| Crystal | Symmetry | System | Functional | Remark | Result |
|---|---|---|---|---|---|
| 4H-SiC | - | arsenic at the silicon position next to a silicon monovacancy (As_{Si}–V_{Si}), 4H polytype, charge -2, spin 1/2, on the quasi-cubic site of Si and the quasi-cubic site of Si, about C1 symmetry, nucleus: C with 4 Si at 1.88 to 1.90 Å, 2.91 Å from the atom with the most spin | HSE06 | - | isotropic HFCC for ¹³C 16.6 MHz; dipolar part of the ¹³C hyperfine interaction, (A∥ − A_iso)/2 5.49 MHz; atomic spin population (Voronoi partitioning) 0.047 electrons; s-orbital spin population in the atom's PAW sphere 0.003 electrons; atomic p spin population ρp (PAW sphere) 0.028 electrons |
| reaction Cu(cyclo[CH2CH2CHCHCH2CHCHCH])(hfac)* → Cu(hfac)* + cyclo[CH2CH2CHCHCH2CHCHCH]* on Al-terminated θ-CuAl2(001) | - | hfac: hexafluoroacetylacetonate | r2SCAN+rVV10//rev-vdW-DF2 | the same calculation in rev-vdW-DF2 missed its lab check; a pose with a barely broken bond is lower; the saddle has no imaginary mode on a rigid slab; further bonds break past the saddle | reaction barrier measured from the adsorbed reactant 1.30 eV |
| clean Ru(0001) | - | bis(ethylcyclopentadienyl)ruthenium adsorbed on a full inhibitor layer of ethanethiol (bound by EtSH → C2H5S* + ½ H2; 6.3 per nm²), 1.57 nm² surface unit cell | transition-state theory on rev-vdW-DF2//r2SCAN+rVV10 | not checked against measurements; with estimated vibrations | lg(k_des/s⁻¹), molecular desorption, T = 150 °C 12.6 |
| HfO2 in the centrosymmetric, antipolar orthorhombic Pbca structure | - | in-plane lattice fixed to the polar phase's (101) plane at +2% biaxial strain, most stable orientation of this phase | HSE06 on r2SCAN+rVV10 geometries | not checked against measurements | energy difference from the polar Pca2_1 film, E − E_film(Pca2_1) -6.0 meV per formula unit |
| gaseous CoCp(CO)2 | - | name: dicarbonyl(cyclopentadienyl)cobalt | ωB97X-D3(BJ) | - | shortest center-to-ligand Co-C distance 1.749 Å; longest center-to-ligand Co–C distance 2.109 Å; ∠C–Co–C 94 deg; angle subtended at Co by C and the cyclopentadienyl ring centre 133 deg |
| amorphous In-Ga-O with In:Ga = 3:1 | - | O atom (bonded to 2 In and 1 Ga; 3.19 Å from the defect) at an O vacancy holding one H (charge +1; as H on metal; the missing O was bonded to 3 In and 1 Ga; nearest metals In at 2.1 Å, In at 2.4 Å, In at 2.5 Å, Ga at 3.2 Å and Ga at 3.4 Å) | LAK on r2SCAN geometries | such values missed their lab check; a learned potential made the glass; includes a lasting rearrangement of the glass | ¹⁷O QCC (C_Q) 4.66 MHz |
| bixbyite In2O3 | Ia-3 | Bi on In's site, in its lowest form at each charge | DD-r2SCAN | not checked against measurements | (+1/0) charge transition level above the VBM 2.30 eV; rate of change with pressure of ET − EV for the (+1/0) level 21 meV/GPa; ∂(E_CBM − ε(+1/0))/∂P 15 meV/GPa |
| m-ZrO2 (space group P21/c) with substitutional Al at 6.25% and Y at 6.25% of cation sites plus charge-compensating vacancies at 3.12% of O sites | - | fully relaxed Zr28Al2Y2O62 supercell, one special quasi-random structure | HSE06 | - | orientationally averaged static dielectric constant, clamped cell 18.8; lowest principal static κ at fixed strain 16.6; second-largest principal static permittivity at constant strain 19.3; ε_max^S (static, largest principal value) 20.4 |
| Cu2O(100) with 5.6 bridging OH/nm² (model of native copper oxide) | - | MoCl5 adsorbed on a full inhibitor layer of acetylacetone (enol) (bound by Hacac + OH* → C5H7O2* + H2O; 2.8 per nm²), less one molecule per cell,, lateral cell area 1.43 nm², under 10 Pa of gas | transition-state theory on rev-vdW-DF2//r2SCAN+rVV10 | not checked against measurements; with estimated vibrations | common logarithm of the fraction of sites occupied by the intact molecule at equilibrium at 400 °C, disregarding reactions -0.1 |
| adsorbate-free InP(110) | - | reaction SiH4(g) → SiH3* + H* (dissociative adsorption; SiH3 goes to the P atom and H to the In atom) at two bonded surface atoms (bare In and bare P), 1.47 nm² surface cell | r2SCAN+rVV10 | charges from the smooth valence density | total Bader charge of the atoms that came from the gas (at the transition state) -0.03 e; total Bader charge of the atoms that came from the gas (with the products adsorbed) 0.21 e |
| wurtzite Al0.83Sc0.17N with Y on 8.33% of the cation sites | - | stress-free, one quasi-random Al36Sc8Y4N48 cell | r2SCAN | not checked against measurements | lattice parameter a 3.249 Å; c lattice parameter 5.045 Å |
| aluminum (110) surface, bare before adsorption, with 4.4 × 10¹⁴ Cl atoms/cm² adsorbed | - | reaction 1/2 Cl2(g) → Cl(surface), surface unit cell of 0.90 nm² | RPBE//r2SCAN+rVV10 | r2SCAN+rVV10 missed its lab check | cumulative average reaction energy up to this coverage, starting from zero -2.06 eV; mean reaction energy between 2.2 nm⁻² and this coverage -1.97 eV |
| 180° polarization domain wall on (10-10) in wurtzite-structure Ga0.667Y0.333N | - | zigzag inversion domain boundary (IDB*), single random configuration of 216 sites | r2SCAN+rVV10 | - | a-axis lattice parameter (single domain) 3.401 Å; single-domain lattice constant c 5.280 Å |
| SiCl3F adsorbate on IrSi(011) with Si termination, indexed with axes b < a < c | - | - | detailed balance with unit sticking on optB88-vdW//rev-vdW-DF2 | the same calculation in rev-vdW-DF2 missed its lab check on binding energies | log10 k_des(200 °C) in s⁻¹ 11.0; log10 k_des(300 °C) in s⁻¹ 11.8; log10 k_des(400 °C) in s⁻¹ 12.3 |
| Ge(100)-(2×1):H with one H bonded to each Ge of every dimer | - | band of the bend of GeH bonded to three Ge (2 modes per cell) at the reacting site after the step Ge-H* + HfCl4 → Ge-HfCl3* + HCl, 1.3 nm² supercell | PBEsol | not checked against measurements; the product may have lower forms; rough, from few k-points | absolute IR intensity A per cell (E ∥ surface, both directions summed) 1000 km/mol |
| rutile SnO2 | - | titanium at the tin position (Ti_{Sn}), charge +1, spin 1/2, about C2v symmetry, nucleus: Sn with 6 O at 2.06 to 2.09 Å, 3.73 Å from the atom with the most spin, mean of 2 alike | DD-PBE0 on HSE06 geometries | - | atomic spin population (Voronoi partitioning) 0.000 electrons |